Task: estimate the rev-vdW-DF2 result for the reaction N(CH3)2* + CH3OH* → HN(CH3)2* + CH3O* on Mo(110).
Answer: d(O–H) at the transition state for the bond being cleaved 0.99 Å, length of the forming N-H bond in the transition state 2.16 Å, ν_imag of the transition state (magnitude, slab frozen) 100 cm^-1, q_ads(TS), net Bader charge -0.55 e and ZPE correction to the forward barrier 0.00 eV

Q: What does rev-vdW-DF2 give for the surface reaction CH3CH2OH_ads → CH3CH2O_ads + H_ads on Rh(111) with 9.9 × 10¹⁴ cm⁻² of preadsorbed CO (1.01 nm² cell)?
A: The d(O–H) at the transition state for the bond being cleaved is 1.60 Å, the ν_imag of the transition state (magnitude, slab frozen) is 725 cm^-1, the q_ads(TS), net Bader charge is -0.12 e and the ZPE correction to the forward barrier is -0.23 eV.